DFT results

According to DFT-PBEsol, monoclinic ordered Hg₀.₂₅Zn₀.₇₅S (Pm, no. 6) has a frequency of the lowest Γ-point optical mode (negative values denote imaginary frequencies) of 28.81 cm-1.
At the r2SCAN+D3(BJ) level, cubic Cd2 O6 Si1 Ti1 (Fm3̄m, no. 225) shows a frequency of the lowest Γ-point optical mode (negative values denote imaginary frequencies) of -278.6 cm-1.